First-principles data

PET-OMAD-S (machine-learned potential) predicts that Li₂KAsBr₆ (R3̄) has an elastic constant C44 of 4.52 GPa, a ν_VRH of 0.267, a polycrystalline P-wave velocity of 2.600 km s⁻¹, a S-wave velocity of the polycrystalline material of 1.466 km s⁻¹ and a Debye temperature ΘD from the average sound velocity of 156.1 K.